Within r2SCAN on r2SCAN+rVV10 geometries, a surface Ta atom (bonded to 3 N, and to O and C of the adsorbate; level with the adsorbate-free surface's top heavy atom; Ta-N 2.22 to 2.26 Å, Ta-adsorbate O 2.22 Å, Ta-adsorbate C 2.25 Å) beside reacted acetic acid (split into C2H3O (on Ta), O (on Ta) and H (on Ta)) on bare θ-TaN(0001), ending in Ta (surface concentration Γ = 1.12 nm⁻²) (remark: the surface is metastable, as it has a lower form; other products may be lower) is found to have a Bader charge of Ta (ground state) of 1.08 e and a Bader charge of Ta (with the core hole, counting its charge) of 0.51 e.
A surface Ta atom (bonded to 10 Ta, and to Cl of the adsorbate; level with the adsorbate-free surface's top heavy atom; one of 7 alike) beside reacted MoCl5 (split into Mo (on Ta) and 5 × Cl (on Ta)) on clean Ta(110) (surface concentration Γ = 0.81 nm⁻²) was studied in r2SCAN on r2SCAN+rVV10 geometries (remark: other products may be lower), where its Bader charge of Ta (ground state) equals 0.15 e, its Bader charge of Ta (with the core hole, counting its charge) equals -0.54 e and its range of the initial-state Ta 4f7/2 shifts over the like atoms (highest less lowest) equals 0.13 eV.